La2O2S(0001) [P-3m1] on top of MoS2(0001) [P63/mmc]
functional: r2SCAN+rVV10
work of interfacial separation: 0.413 J/m²
minimum atom–atom distance between film and substrate: 2.99 Å
interface dipole (ID): -0.310 eV

CsF(100) [Fm-3m] on top of InAs(110) [F-43m], fit 2
functional: r2SCAN+rVV10
work of interfacial separation: 0.334 J/m²
minimum atom–atom distance between film and substrate: 2.17 Å
interface dipole (ID): -2.35 eV

Cu(111) [Fm-3m] on top of Cu3Ge(100) [Pmmn]
functional: r2SCAN+rVV10
work of interfacial separation: 3.19 J/m²
minimum atom–atom distance between film and substrate: 2.52 Å
work function of Cu minus that of Cu3Ge: -0.190 eV

NaCl(100) [Fm-3m] on top of MgSe(100) [Fm-3m]
functional: r2SCAN+rVV10
work of interfacial separation: 0.651 J/m²
minimum atom–atom distance between film and substrate: 2.79 Å
interface dipole (ID): -1.53 eV

La2BiO2(101) [I4/mmm] on top of ZnS(100) [F-43m], fit 2
functional: r2SCAN+rVV10
remark: this method failed a lab check: work of separation
work of interfacial separation: 1.68 J/m²

CaTiO3(010) [Pnma] on top of SrWO4(001) [I41/a]
functional: r2SCAN+rVV10
work of interfacial separation: 1.37 J/m²
minimum atom–atom distance between film and substrate: 2.18 Å
interface dipole (ID): 0.897 eV

SrZrO3(010) [Pnma] on top of GaAs(100) [F-43m], fit 2
functional: r2SCAN+rVV10
work of interfacial separation: 1.33 J/m²
minimum atom–atom distance between film and substrate: 1.88 Å
interface dipole (ID): -0.832 eV

Ir4Si5(100) [P21/m] on top of ZrO2(111) [Fm-3m]
functional: r2SCAN+rVV10
remark: this method failed a lab check: work of separation
work of interfacial separation: 1.61 J/m²

Im-3m W(100) on Fm-3m Pd(100), fit 3
functional: r2SCAN+rVV10
work of interfacial separation: 5.23 J/m²
minimum atom–atom distance between film and substrate: 2.47 Å
work function of W minus that of Pd: -0.627 eV

R-3 BaSnF6(01-12) on Fd-3m Si(100), fit 3
functional: r2SCAN+rVV10
work of interfacial separation: 0.611 J/m²
minimum atom–atom distance between film and substrate: 1.80 Å
interface dipole (ID): -1.03 eV

Ni(001) on HfO2(001) (tetragonal zirconia structure)
functional: r2SCAN+rVV10
remark: this method failed a lab check: a work of adhesion's change between two substrates
work of separation (WoS): 1.60 J/m²
work of adhesion (capped at twice the metal surface energy): 1.60 J/m²
Young contact angle θ_Y: 117 °

Nd2O3(0001) [P-3m1] on top of BaO2(110) [I4/mmm]
functional: r2SCAN+rVV10
work of interfacial separation: 0.722 J/m²
minimum atom–atom distance between film and substrate: 2.45 Å
interface dipole (ID): 2.04 eV

In(101) [I4/mmm] on top of Zn2SnO4(010) [Imma] [spinel (110)]
functional: r2SCAN+rVV10
remark: this method failed a lab check: work of separation
work of interfacial separation: 1.77 J/m²

NaI(110) [Fm-3m] on top of CuGaS2(110) [I-42d]
functional: r2SCAN+rVV10
work of interfacial separation: 0.319 J/m²
minimum atom–atom distance between film and substrate: 2.75 Å
interface dipole (ID): -1.19 eV

W(110) on a LaAlO3(10−10) (rhombohedral perovskite type) substrate
functional: r2SCAN+rVV10
remark: this method failed a lab check: a work of adhesion's change between two substrates
work of separation (WoS): 1.67 J/m²
work of adhesion (capped at twice the metal surface energy): 1.67 J/m²
Young contact angle θ_Y: 125 °

P-3m1 MgCl2(0001) on P42/mnm CoF2(100)
functional: r2SCAN+rVV10
work of interfacial separation: 0.198 J/m²
minimum atom–atom distance between film and substrate: 3.03 Å
interface dipole (ID): -0.233 eV

YTaO4(001) [P2/c] on top of Ba2ZrO4(110) [I4/mmm]
functional: r2SCAN+rVV10
work of interfacial separation: 1.56 J/m²
minimum atom–atom distance between film and substrate: 2.07 Å
interface dipole (ID): 1.65 eV

ZrS2(0001) [P-3m1] on top of ZrO2(111) [Fm-3m]
functional: r2SCAN+rVV10
work of interfacial separation: 0.442 J/m²
minimum atom–atom distance between film and substrate: 3.27 Å
interface dipole (ID): -0.611 eV

ZrN(100) [Fm-3m] on top of Er(0001) [P63/mmc]
functional: r2SCAN+rVV10
work of interfacial separation: 2.33 J/m²
minimum atom–atom distance between film and substrate: 2.50 Å
work function of ZrN minus that of Er: -1.22 eV

LiF(100) [Fm-3m] on top of TlCl(100) [Pm-3m]
functional: r2SCAN+rVV10
work of interfacial separation: 0.166 J/m²
minimum atom–atom distance between film and substrate: 3.01 Å
interface dipole (ID): -0.160 eV

Tm(0001) [P63/mmc] on top of MgF2(100) [P42/mnm]
functional: r2SCAN+rVV10
remark: this method failed a lab check: work of separation
work of interfacial separation: 1.05 J/m²

W(110) on HfO2(−111) (baddeleyite structure)
functional: r2SCAN+rVV10
remark: this method failed a lab check: a work of adhesion's change between two substrates
work of separation (WoS): 1.93 J/m²
work of adhesion (capped at twice the metal surface energy): 1.93 J/m²
Young contact angle θ_Y: 120 °

B6As(01-12) [R-3m] on top of GaN(10-10) [P63mc]
functional: r2SCAN+rVV10
work of interfacial separation: 3.13 J/m²
minimum atom–atom distance between film and substrate: 1.54 Å
interface dipole (ID): 0.459 eV

I-42m Cu2ZnSiTe4(103) on P21/c Ba2TiO4(010)
functional: r2SCAN+rVV10
work of interfacial separation: 0.983 J/m²
minimum atom–atom distance between film and substrate: 1.62 Å
interface dipole (ID): 2.36 eV